gaseous dichlorobis(cyclopentadienyl)zirconium (ZrCp2Cl2), Cl atom (bonded to Zr; one of 2 alike), isolated molecule / r2SCAN+rVV10 / bond length Cl-Zr 2.42 Å
bare RuAl(110), Cl atom (bonded to Zr, and to Ru of the surface; one of 4 alike) of intact adsorbed ZrCl4, coverage 1.00 per nm² / r2SCAN+rVV10 / bond length Cl-Zr 2.52 Å / bond length Cl-Ru (to the surface) 2.52 Å / height above the adsorbate-free surface's top heavy atom 2.6 Å